Computed values

amorphous In-Ga-Zn oxide (In:Ga:Zn = 3:1:1), Zn atom (bonded to 4 O; 1.84 Å from the defect) at an O vacancy (charge 0; the missing O was bonded to 2 In and 1 Zn; nearest metals In at 1.7 Å, Zn at 1.8 Å, In at 1.9 Å, In at 3.3 Å and Zn at 3.3 Å) by r2SCAN (remark: such values missed their lab check; a learned potential made the glass; it may ionize in a larger cell; includes a lasting rearrangement of the glass) → QCC C_Q for Zn-67 24.1 MHz, EFG asymmetry parameter η 0.50